DFT results

[LAK on r2SCAN geometries] amorphous oxide with a metal composition of In:Ga:Zn = 10:1:1, O atom (bonded to 2 In and 1 Ga; 2.93 Å from the defect) at an O vacancy holding one H (charge +1; as H on metal; the missing O was bonded to 2 In and 1 Ga; nearest metals In at 1.8 Å, In at 2.2 Å, Ga at 2.8 Å, In at 3.2 Å and In at 3.6 Å) (remark: such values missed their lab check; a learned potential made the glass): quadrupole coupling C_Q of ¹⁷O = 4.67 MHz
[r2SCAN] amorphous In-Ga oxide (In:Ga = 1:1), O atom (bonded to 1 In and 2 Ga; 3.35 Å from the defect) at an O vacancy (charge +2; the missing O was bonded to 3 Ga; nearest metals Ga at 2.0 Å, Ga at 2.2 Å, Ga at 2.3 Å, Ga at 3.2 Å and In at 3.5 Å) (remark: such values missed their lab check; a learned potential made the glass): quadrupole coupling C_Q of ¹⁷O = 5.50 MHz, field-gradient asymmetry η = 0.58
[HSE06 on r2SCAN geometries] amorphous oxide with a metal composition of In:Ga:Zn = 2:1:3, O atom (bonded to 2 In and 2 Zn; 3.00 Å from the defect) at an O vacancy holding one H (charge -1; as H on metal; the missing O was bonded to 1 In, 1 Ga and 1 Zn; nearest metals Zn at 1.7 Å, Ga at 1.7 Å, In at 2.3 Å, In at 2.8 Å and Zn at 3.2 Å) (remark: such values missed their lab check; a learned potential made the glass; it may ionize in a larger cell; metals trap two of the electrons, and in HSE06 such forms are almost never as stable as charge +1): quadrupole coupling C_Q of ¹⁷O = -3.30 MHz
[HSE06 on r2SCAN geometries] amorphous In-Ga-Zn oxide (In:Ga:Zn = 3:1:1), O atom (bonded to 2 In and 1 Ga; to 2 In and 2 Ga without the defect; 2.94 Å from the defect) at interstitial H (charge -1; as a hydroxyl; nearest metals Ga at 2.5 Å, In at 2.7 Å, Ga at 2.7 Å, In at 2.9 Å and Ga at 3.1 Å) (remark: such values missed their lab check; a learned potential made the glass; it may ionize in a larger cell; metals trap two of the electrons, and in HSE06 such forms are almost never as stable as charge +1; includes a lasting rearrangement of the glass): quadrupole coupling C_Q of ¹⁷O = 3.62 MHz
[HSE06 on r2SCAN geometries] amorphous In-Ga-Zn oxide (In:Ga:Zn = 1:1:2), O atom (bonded to 2 In and 2 Zn; 3.64 Å from the defect) at interstitial H (charge -1; as a hydroxyl; nearest metals Zn at 2.4 Å, In at 2.6 Å, In at 2.7 Å, Ga at 2.9 Å and Zn at 2.9 Å) (remark: such values missed their lab check; a learned potential made the glass; it may ionize in a larger cell; metals trap two of the electrons, and in HSE06 such forms are almost never as stable as charge +1; includes a lasting rearrangement of the glass; the sign means little, as η is near 1): quadrupole coupling C_Q of ¹⁷O = 1.60 MHz
[r2SCAN] amorphous oxide with a metal composition of In:Ga:Zn = 2:1:2, O atom (bonded to 1 In, 1 Ga and 1 Zn; 3.73 Å from the defect) at an O vacancy holding one H (charge +1; as H on metal; the missing O was bonded to 1 Ga and 3 Zn; nearest metals Zn at 2.0 Å, Zn at 2.2 Å, Ga at 2.3 Å, Zn at 2.7 Å and Zn at 3.3 Å) (remark: such values missed their lab check; a learned potential made the glass): quadrupole coupling C_Q of ¹⁷O = 5.49 MHz, field-gradient asymmetry η = 0.50
[HSE06 on r2SCAN geometries] amorphous gallium zinc oxide with an atomic Ga:Zn ratio of 1:5, O atom (bonded to 1 Ga and 3 Zn; 3.16 Å from the defect) at an O vacancy (charge +2; the missing O was bonded to 4 Zn; nearest metals Zn at 1.9 Å, Zn at 2.0 Å, Zn at 2.3 Å, Zn at 2.4 Å and Ga at 2.9 Å) (remark: such values missed their lab check; a learned potential made the glass): quadrupole coupling C_Q of ¹⁷O = 5.26 MHz
[r2SCAN] amorphous indium gallium oxide with an atomic In:Ga ratio of 2:1, O atom (bonded to 3 In and 1 Ga; 3.28 Å from the defect) at interstitial H (charge -1; as a hydroxyl; nearest metals In at 2.1 Å, In at 2.4 Å, In at 2.4 Å, In at 2.7 Å and In at 2.8 Å) (remark: such values missed their lab check; a learned potential made the glass; the structure isn't a minimum in HSE06; it may ionize in a larger cell; metals trap two of the electrons, and in HSE06 such forms are almost never as stable as charge +1): quadrupole coupling C_Q of ¹⁷O = -1.87 MHz, field-gradient asymmetry η = 0.50
[HSE06 on r2SCAN geometries] amorphous indium gallium oxide with an atomic In:Ga ratio of 1:2, O atom (bonded to 3 Ga; 3.68 Å from the defect) at interstitial H (charge -1; as a hydroxyl; nearest metals Ga at 2.5 Å, In at 2.7 Å, Ga at 2.8 Å, Ga at 3.0 Å and In at 3.1 Å) (remark: such values missed their lab check; a learned potential made the glass; metals trap two of the electrons, and in HSE06 such forms are almost never as stable as charge +1): quadrupole coupling C_Q of ¹⁷O = 6.18 MHz
[LAK on r2SCAN geometries] amorphous oxide with a metal composition of In:Ga:Zn = 2:3:1, O atom (bonded to 2 Ga and 1 Zn; 2.64 Å from the defect) at an O vacancy holding two H (charge +2; as one H on metal and a hydroxyl; the missing O was bonded to 1 In, 2 Ga and 1 Zn; nearest metals Ga at 1.8 Å, Ga at 2.3 Å, In at 2.4 Å, Zn at 2.8 Å and Ga at 3.4 Å) (remark: such values missed their lab check; a learned potential made the glass): quadrupole coupling C_Q of ¹⁷O = 4.45 MHz
[HSE06 on r2SCAN geometries] amorphous gallium zinc oxide with an atomic Ga:Zn ratio of 5:1, O atom (neighbours Ga at 1.91 Å (which has 5 O), Zn at 1.92 Å (5 O), Ga at 2.07 Å (5 O), Zn at 2.13 Å (5 O); 3.68 Å from the defect) at an O vacancy (charge 0; the missing O was bonded to 3 Ga; nearest metals Ga at 1.6 Å, Ga at 1.7 Å, Ga at 2.1 Å, Zn at 2.8 Å and Ga at 3.0 Å) (remark: such values missed their lab check; a learned potential made the glass): quadrupole coupling C_Q of ¹⁷O = 2.79 MHz, field-gradient asymmetry η = 0.35
[LAK on r2SCAN geometries] amorphous In-Ga oxide (In:Ga = 3:1), O atom (bonded to 3 In; 2.62 Å from the defect) at an O vacancy holding one H (charge +1; as H on metal; the missing O was bonded to 4 In; nearest metals In at 2.2 Å, In at 2.3 Å, In at 2.3 Å, In at 2.4 Å and In at 3.6 Å) (remark: such values missed their lab check; a learned potential made the glass): quadrupole coupling C_Q of ¹⁷O = 4.98 MHz